- one H atom on free-standing graphene with a 21.8° tilt boundary of pentagons and heptagons: transition-state theory on HSE06-D3(BJ) on r²SCAN+rVV10 geometries (remark: not checked against measurements; bonds of the sheet break open; the atom probably desorbs more easily than it passes; rough, by a factor of ten or more; no tunnelling) log10 of the rate of crossing the barrier through the sheet in s⁻¹ (from where it lands, 25 °C) -39.6, log10 of the rate of crossing the barrier through the sheet in s⁻¹ (from where it lands, 400 °C) -10.1
- one Se atom on free-standing pristine monolayer 1H-MoS2: transition-state theory on HSE06-D3(BJ) on r²SCAN+rVV10 geometries (remark: not checked against measurements; bonds of the sheet break open; the guest pulls one of the sheet's atoms from its place; the atom probably desorbs more easily than it passes; rough, by a factor of ten or more; no tunnelling) log10 of the rate of crossing the barrier through the sheet in s⁻¹ (from where it lands, 25 °C) -104.7, log10 of the rate of crossing the barrier through the sheet in s⁻¹ (from where it lands, 400 °C) -40.0
- single helium atom on a suspended single-layer 1H-WSe$_2$ membrane with one selenium atom missing from its upper side: transition-state theory on HSE06-D3(BJ) on r²SCAN+rVV10 geometries (remark: not checked against measurements; rough, by a factor of ten or more; no tunnelling) log10 of the rate of crossing the barrier through the sheet in s⁻¹ (per opening, from the gas at 1 bar, 25 °C) -81.2, log10 of the rate of crossing the barrier through the sheet in s⁻¹ (per opening, from the gas at 1 bar, 400 °C) -32.3
- one Ne atom on free-standing graphene with a divacancy whose 4 rim atoms each carry one H: transition-state theory on RPBE-D3(0) on r²SCAN+rVV10 geometries (remark: not checked against measurements; rough, by a factor of ten or more; no tunnelling) log10 of the rate of crossing the barrier through the sheet in s⁻¹ (per opening, from the gas at 1 bar, 25 °C) -48.6, log10 of the rate of crossing the barrier through the sheet in s⁻¹ (per opening, from the gas at 1 bar, 400 °C) -18.2